Simulation summary

rev-vdW-DF2 gives Rh(hfac)(CO)2 adsorbed on Rh(111) (hfac: hexafluoroacetylacetonate) a d<sub>min</sub>(Rh_ads-Rh_surf) of 2.49 Å, a shortest C-Rh distance (adsorbate C, surface Rh) of 1.97 Å, a shortest O-Rh distance (adsorbate O, surface Rh) of 2.34 Å, a maximum Rh-C bond length within the adsorbate of 2.03 Å, a maximum C-O bond length within the adsorbate of 1.35 Å and a maximum Rh-O bond length within the adsorbate of 2.16 Å.